Simulation summary

Within harmonic transition-state theory on rev-vdW-DF2, *NH$_3$ → *NH$_2$ + *H on N(CH$_3$)$_2$*-precovered Mo(110), 4.5 N(CH$_3$)$_2$* nm⁻² (1.12 nm² surface supercell) (remark: this method missed its lab check on clean surfaces' barriers; the barrier may be too high, as the path starts above the reactants' lowest state; the layer rearranges into a higher form than its reference, and a lower one may exist; any barrier to entering the layer is left out) is found to have a log10 of the reaction probability per collision from the gas (300 °C, if the layer doesn't block it) of -4.2.
the gas-phase ion-pair formation e⁻ + MgH(OH) → Mg(OH)⁺ + H⁻ + e⁻ was studied in ωB97M-V//ωB97X-D3(BJ) (remark: not checked against measurements), where its thermochemical threshold energy at 0 K equals 9.65 eV.
an O vacancy in amorphous Ga-Zn oxide (Ga:Zn = 5:1) (174-atom sample no. 4) was studied in DD-PBE0 + transition-state theory with r2SCAN prefactors (remark: a learned potential made the glass; not checked against measurements), where its log10 of the defect's diffusivity in cm²/s (charge +2, at 100 °C) equals -20.7, its log10 of the defect's diffusivity in cm²/s (charge +2, at 200 °C) equals -16.7, its log10 of the defect's diffusivity in cm²/s (charge +2, at 300 °C) equals -14.0 and its log10 of the defect's diffusivity in cm²/s (charge +2, at 400 °C) equals -12.2.
Within ωB97M-V/C-PCM//B3LYP-D4, Si–O scission (cluster: Si(CH$_3$)(OH)$_2$-OSiH$_3$, model for: low-k OSG, etchant: aq. H$_2$F$_3$⁻) (3 extra explicit H2O, [etchant] = 1 M, associative pathway) (remark: this method missed its lab check; the change with temperature is unreliable) is found to have a log10 of the Eyring rate per bond in s⁻¹ (80 °C, 1 mol/L of etchant) of 3.0.
hexagonal InNiY [No. 189] (after r2SCAN structural relaxation) was studied in HSE06 + Boltzmann transport with a constant mean free path (remark: the same calculation in r2SCAN missed its lab check; so anisotropic that a polycrystal's value can lie far from the mean), where its apparent carrier density from the size of the mean Hall coefficient at 295 K equals 3.06 ×10²² cm⁻³ and its Hall mobility at 295 K per nm of mean free path equals 1.47 cm²/(V s).
Within r2SCAN+rVV10, a freestanding (01$\bar{1}$2)-oriented α-Al$_2$O$_3$ (corundum structure, R$\bar{3}$c) film 10 cation layers thick (hkl relative to a 4.8 Å × 4.8 Å × 13.0 Å cell, unpassivated) (remark: not checked against measurements) is found to have a mean bond length in cation layer 1 (counted from the surface, mean of both faces) of 1.852 Å, a mean bond length in cation layer 2 (counted from the surface, mean of both faces) of 1.910 Å, a mean bond length in cation layer 3 (counted from the surface, mean of both faces) of 1.891 Å, a mean bond length in cation layer 4 (counted from the surface, mean of both faces) of 1.898 Å and a mean bond length in cation layer 5 (counted from the surface, mean of both faces) of 1.899 Å.
the decomposition of adsorbed HI to adsorbed atomic H and I on silicon-terminated PtSi(011) (b < a < c axis convention) was studied in harmonic transition-state theory on r2SCAN+rVV10//rev-vdW-DF2 (remark: the same calculation in rev-vdW-DF2 missed its lab check on barriers; the saddle is mainly another motion than the bond's breaking), where its log10 of the forward rate constant in s⁻¹ (200 °C) equals 12.0, its log10 of the forward rate constant in s⁻¹ (300 °C) equals 11.9, its log10 of the forward rate constant in s⁻¹ (400 °C) equals 11.9, its log10 of the backward rate constant in s⁻¹ (300 °C, per site at unit coverages) equals -6.8 and its log10 of the reaction probability per collision from the gas (300 °C) equals -0.3.
the decomposition of adsorbed IrO(chd) to adsorbed IrO and adsorbed 1,3-cyclohexadiene on Ir(111) (chd: 1,3-cyclohexadiene) was studied in optB88-vdW//rev-vdW-DF2 (remark: this method puts whole depositions too far uphill), where its reaction energy (each species adsorbed separately) equals -0.64 eV.